{"formula": "intermetallic FeIr4Zn2Sn", "sg": "P4/mmm, no. 123", "xc": "hybrid DFT (HSE06)", "density of states within about 0.2 eV of the Fermi level [states/eV per atom]": 0.150, "spin polarisation near the Fermi level [%]": 6.52, "largest spin moment on one atom [μB]": 3.711}
{"formula": "nickel germanide (Ni8Ge)", "sg": "I4/mmm, no. 139", "xc": "MS1", "density of states within about 0.2 eV of the Fermi level [states/eV per atom]": 0.805, "spin polarisation near the Fermi level [%]": -51.01, "largest spin moment on one atom [μB]": 0.613}
{"formula": "ordered TaSi0.5Ge0.5", "sg": "Pmmm, no. 47", "xc": "DFT (PBEsol)", "density of states within about 0.2 eV of the Fermi level [states/eV per atom]": 0.426, "mean Fermi velocity [10⁵ m/s]": 7.888}
{"formula": "barium titanium phosphide (BaTiP2)", "sg": "R-3m, no. 166", "xc": "SCAN+rVV10", "density of states within about 0.2 eV of the Fermi level [states/eV per atom]": 0.220, "mean Fermi velocity [10⁵ m/s]": 4.986}
{"formula": "intermetallic MnCuZn6", "sg": "P4/mmm, no. 123", "case": "+1% biaxial strain in the (001) plane", "xc": "OFR2", "density of states within about 0.2 eV of the Fermi level [states/eV per atom]": 0.318, "spin polarisation near the Fermi level [%]": -22.94, "largest spin moment on one atom [μB]": 3.188}
{"formula": "VSeTe", "sg": "P3m1, no. 156", "xc": "hybrid DFT (HSE06)", "density of states within about 0.2 eV of the Fermi level [states/eV per atom]": 0.381, "spin polarisation near the Fermi level [%]": 54.01, "largest spin moment on one atom [μB]": 1.762}
{"formula": "hafnium zirconium titanium silicide (Hf2ZrTiSi4)", "sg": "Pm, no. 6", "case": "-3% uniaxial strain along [100]", "xc": "BLYP", "density of states within about 0.2 eV of the Fermi level [states/eV per atom]": 0.256}
{"formula": "intermetallic Mn3Co5", "sg": "Pmm2, no. 25", "xc": "DFT (PBEsol)", "density of states within about 0.2 eV of the Fermi level [states/eV per atom]": 1.242, "spin polarisation near the Fermi level [%]": 10.46, "largest spin moment on one atom [μB]": 0.999}
{"formula": "Pb2Cd2Sb3P", "sg": "C2, no. 5", "case": "on the lattice of Cd2Ge2Sb3P", "xc": "hybrid DFT (HSE06)", "density of states within about 0.2 eV of the Fermi level [states/eV per atom]": 0.357}
{"formula": "terbium copper arsenide (TbCuAs2)", "sg": "P4/nmm, no. 129", "case": "+1.5% biaxial strain in the (001) plane, other dimensions held", "xc": "DFT (r2SCAN)", "density of states within about 0.2 eV of the Fermi level [states/eV per atom]": 1.244, "spin polarisation near the Fermi level [%]": -77.72, "largest spin moment on one atom [μB]": 5.978, "energy relative to the unstrained cell [meV/atom]": 5.823, "mean in-plane stress, positive in tension [GPa]": 3.178}
{"formula": "intermetallic Co4AgRu5", "sg": "P4/mmm, no. 123", "case": "on the lattice of Co4AgAl5", "xc": "hybrid DFT (HSE06)", "density of states within about 0.2 eV of the Fermi level [states/eV per atom]": 0.422, "spin polarisation near the Fermi level [%]": -53.53, "largest spin moment on one atom [μB]": 2.368}
{"formula": "vanadium nitride (V4N3)", "sg": "I4/mmm, no. 139", "case": "on the lattice of Nb4N3", "xc": "BLYP", "density of states within about 0.2 eV of the Fermi level [states/eV per atom]": 1.007}